Simulation summary

Formula; System; Method; Remark; q(EF = E_VBM), 4H-SiC [e]; Stable charge state at the CBM of 4H-SiC [e]
Si vacancy near the SiO₂/4H-SiC interface, with SiO₂ on both polar faces; 0.7 Å into the 4H-SiC from interface 1, the Si face, (0001), of 4H-SiC against SiO2, at a site bonded to 3 C + 1 O; hybrid DFT (HSE06); "one site in one model; shallow levels aren't counted; the defect moves or rebonds away from this site; includes a wider rearrangement of the stack"; 2; -3